DFT results

The recoil ejection of Hf from the surface of fluorinated monoclinic HfO2(001), with 7.6 bridging F per nm² (kick along the outward normal to the Hf atom, which has 4 Hf-O and 2 Hf-F bonds to the surface and lies 1.13 Å below the highest atom, 1.06 nm² cell at 0 K) was studied in r2SCAN molecular dynamics (remark: not checked against measurements), where its outward kinetic energy left to the HfF2O once it has escaped (estimated after a recoil of 21.52 eV) equals 7.04 eV and its outward kinetic energy left to the HfF2O once it has escaped (estimated after a recoil of 35.87 eV) equals 19.55 eV.